Calculated properties

Compound & System & Theory & Remark & 6th-to-3rd-layer segregation energy, negative when segregation is favoured [eV] \\
\hline
clean GaAs(110) under +3.0% biaxial strain & neutral Si atom on Ga's site, 1.44 nm² simulation cell & RPBE//r2SCAN+rVV10 & r2SCAN+rVV10 missed its lab check; includes a rearrangement of the surface & -0.27 \\